First-principles data

Ni2CoTe4 (Imma) by r²SCAN (remark: metallic, and in good metals electrons carry most of the heat) => B/G 2.26, speed of longitudinal sound waves 4.27 km s⁻¹, v_t 2.25 km s⁻¹, average sound velocity 2.52 km s⁻¹, T_D 270 K, κ_min 0.64 W/mK
YNi4Cu8 (I4/mmm, tetragonal) by r²SCAN (remark: metallic, and in good metals electrons carry most of the heat) => B/G 2.64, speed of longitudinal sound waves 5.25 km s⁻¹, v_t 2.63 km s⁻¹, average sound velocity 2.95 km s⁻¹, T_D 380 K, κ_min 1.1 W/mK
TaVO5 (P4/n, tetragonal) by r²SCAN => B/G 0.93, speed of longitudinal sound waves 4.74 km s⁻¹, v_t 3.15 km s⁻¹, average sound velocity 3.44 km s⁻¹, T_D 436 K, κ_min 1.1 W/mK
MgMo2O5 (Cmcm, orthorhombic) by r²SCAN+U => B/G 2.81, speed of longitudinal sound waves 7.10 km s⁻¹, v_t 3.49 km s⁻¹, average sound velocity 3.92 km s⁻¹, T_D 502 K, κ_min 1.4 W/mK